crystal  symmetry  system  theory  remark  result
ordered In₀.₅Ga₀.₂₅Al₀.₂₅As  Cm, #8  -  HSE06@PBE  -  calculated VBM–CBM gap 0.89 eV
ordered Hf₀.₅Zr₀.₅VSi₂  Pmm2, #25  -  TPSS  doubtful: it includes the strain energy of another functional's geometry  heat of formation -0.48 eV per atom
MoRu₂Ir₂Al₄  P3m1, #156  uniaxial strain ε = -1.5% along [0001]  PBEsol  -  electronic density of states near the Fermi level (within about 0.2 eV) 0.782 states/eV per atom; energy relative to the unstrained structure 1.135 meV/atom; σ (uniaxial, tension positive) -1.103 GPa
SnGe₇Si₄  P3m1, #156  -  PBEsol  -  volume per atom 22.8 Å³ per atom
ordered In₀.₇₅Ga₀.₂₅P  P4̄3m, #215  uniaxial strain ε = -1% along [110]  PBE  without LO-TO splitting  highest Γ-point phonon frequency 319 cm^-1
SiO₂  P6₂22, #180  strained +4.5% in shear between [112̄0] and [11̄00]  PBE  -  nearest-neighbor distance averaged over all atoms 1.623 angstrom; shortest Si–neighbor distance in the first coordination shell 1.619 angstrom; d_max from Si to its first coordination shell 1.629 angstrom
AgInSn  Cm, #8  (010) biaxial strain, ε = +1%  PBE  doubtful  Fermi velocity averaged over the Fermi surface 9.921 10⁵ m/s; energy relative to the unstrained structure 0.671 meV/atom
WTaIr₂Co₄  Amm2, #38  -  PBE  doubtful: it includes the strain energy of another functional's geometry  heat of formation -0.24 eV per atom
Bi₃AsSe₆  -  2D sheet, uniaxial strain of +4.8% parallel to the shortest primitive vector  r²SCAN  doubtful  ionization potential (IP) 6.20 eV
SnSi3C2Ge2  Cmm2  -  GFN1-xTB (tight binding)  without LO-TO splitting  highest Γ-point phonon frequency 750 cm^-1
GeSiCSn  Pmm2, #25  4.5 GPa  MS2  -  electronic density of states near the Fermi level (within about 0.2 eV) 0.232 states/eV per atom; Fermi velocity averaged over the Fermi surface 9.046 10⁵ m/s
CaCo₄O₈  R3̄m, #166  uniaxial strain ε = +2% along [0001]  PBEsol  -  largest local spin magnetic moment μ_spin 0.418 Bohr magnetons; energy relative to the unstrained structure 1.422 meV/atom; σ (uniaxial, tension positive) 2.084 GPa
ordered Mg₀.₅Zn₀.₅Te  P4̄m2, #115  (001) biaxial strain, ε = +1%  PBEsol  -  (001) out-of-plane strain -1.190 %
SnZnTeSe  R3m, #160  -  PBE  -  bulk modulus B0 33 GPa
ordered Ge₀.₇₅Si₀.₂₅O₂  C2, #5  uniaxial strain ε = +2% along [100]  PBE  -  lattice constant a 7.348 angstrom; b-axis lattice constant 7.156 angstrom; c 7.182 angstrom; theoretical density 3.289 g/cm3; nearest-neighbor distance averaged over all atoms 1.709 angstrom; shortest O–neighbor distance in the first coordination shell 1.635 angstrom
Pd2Ge  P63/mmc  -  LDA  -  electronic density of states near the Fermi level (within about 0.2 eV) 0.571 states/eV per atom